First-principles data

| Compound | Symmetry | Method | Remark | Directional harmonic mean hole mass ⟨1/m_h*⟩⁻¹ [m_0] |
|---|---|---|---|---|
| Pb₅S₃Te₂ | I4̄m2, #119 | LAK | - | 0.390 |
| SnRb₂Cl₄Br₂ | I4/mmm, #139 | DFT (PBEsol) | doubtful | 1.214 |